6R-TaSe$_2$, Re$_{Ta}$ defect (site 2 of 2), 1 in every 8 substituted by PBEsol (remark: doubtful: it includes the strain energy of another functional's geometry) => ΔE$_{sub}$ 1.08 eV
CuHg$_2$GaSe$_4$ (I$\bar{4}$), Ni$_{Ga}$ defect, 1 in every 5 substituted by r2SCAN => ΔE$_{sub}$ 1.55 eV
triclinic BiTaO$_4$, Ge$_{Bi}$ defect (site 2 of 2), 1 in every 4 substituted by HSE06 => ΔE$_{sub}$ 1.31 eV
NaBaAgSnSe$_4$ (I$\bar{4}$), Ca$_{Na}$ defect, 1 in every 4 substituted by PBEsol => ΔE$_{sub}$ -0.53 eV
Ba2LaTaO6 (R-3), Li substituting for Ta, 1 in 4 by MACE-MPA-0+D3(BJ) (machine-learned potential) => ΔE$_{sub}$ 12.57 eV
B11 TiAg (P4/nmm), Au$_{Ti}$ defect, 1 in every 16 substituted by vdW-DF-cx (remark: doubtful: it includes the strain energy of another functional's geometry) => ΔE$_{sub}$ 0.17 eV
PdAl (P213), Fe substituting for Al, 1 in 16 by PET-OMat-S (machine-learned potential) => ΔE$_{sub}$ 2.06 eV
Ag$_2$S (Cmcm), Pb$_{Ag}$ defect (6-fold site), 1 in every 16 substituted by PBEsol => ΔE$_{sub}$ 0.22 eV
Ca$_3$Ag$_3$As$_2$Sb (P31m), Au$_{Ag}$ defect, 1 in every 18 substituted by TM (remark: doubtful: it includes the strain energy of another functional's geometry) => ΔE$_{sub}$ -0.08 eV
TiAl3-type Pd$_3$In, Sn$_{Pd}$ defect (site 2 of 2), 1 in every 24 substituted by BEEF-vdW (remark: doubtful: it includes the strain energy of another functional's geometry) => ΔE$_{sub}$ 0.26 eV
InGa$_5$Sb$_6$ (P$\bar{4}$m2), Cd$_{Ga}$ defect (site 3 of 3), 1 in every 10 substituted by r2SCAN+SOC (remark: doubtful: it includes the strain energy of another functional's geometry) => ΔE$_{sub}$ 0.65 eV
Nb$_6$MnRh (Pm$\bar{3}$), Ir$_{Rh}$ defect, 1 in every 4 substituted by r2SCAN+SOC => ΔE$_{sub}$ -0.78 eV
chalcopyrite ZnGeAs$_2$, Na$_{Zn}$ defect, 1 in every 8 substituted by HSE06 (remark: doubtful: it includes the strain energy of another functional's geometry) => ΔE$_{sub}$ 1.82 eV
CrCoPt$_2$ (P4/mmm), Ir$_{Co}$ defect, 1 in every 8 substituted by PBEsol (remark: doubtful: the cell isn't fully relaxed) => ΔE$_{sub}$ 0.11 eV
FeGe$_2$ (I4/mcm), Na$_{Ge}$ defect, 1 in every 16 substituted by HSE06 (remark: doubtful: it includes the strain energy of another functional's geometry) => ΔE$_{sub}$ 0.80 eV
Cu4BiP10 (R3m), Sn substituting for Bi, 1 in 4 by r2SCAN => ΔE$_{sub}$ -0.62 eV
Sn$_3$O$_4$ (P2$_1$/c), Hf$_{Sn}$ defect (6-fold site), 1 in every 12 substituted by rVV10 => ΔE$_{sub}$ -5.42 eV
Li2O (Fm-3m), Ge substituting for O, 1 in 16 by SCAN (remark: doubtful: it includes the strain energy of another functional's geometry) => ΔE$_{sub}$ 10.76 eV
GeSb$_4$STe$_6$ (P$\bar{3}$m1), Bi$_{Sb}$ defect (next to 6 Te), 1 in every 12 substituted by rVV10 => ΔE$_{sub}$ -0.23 eV
MgMn$_5$O$_8$ (I$\bar{4}$m2), Mo$_{Mn}$ defect (site 1 of 2), 1 in every 10 substituted by SCAN+rVV10 (remark: not the ground state) => ΔE$_{sub}$ 2.52 eV
Pt3Al (Pm-3m), Ge substituting for Al, 1 in 8 by HSE06 => ΔE$_{sub}$ 1.67 eV
CdHgSSe (Pm), Mg$_{Cd}$ defect (site 1 of 2), 1 in every 8 substituted by r2SCAN => ΔE$_{sub}$ -1.52 eV
InGa2As3 (P1), Sn substituting for In, 1 in 6 by MS-B86bl (remark: doubtful: it includes the strain energy of another functional's geometry) => ΔE$_{sub}$ 0.60 eV
PtTeCl$_2$ (P2$_1$/m), Bi$_{Pt}$ defect, 1 in every 8 substituted by r2SCAN-L (remark: doubtful: it includes the strain energy of another functional's geometry) => ΔE$_{sub}$ 0.20 eV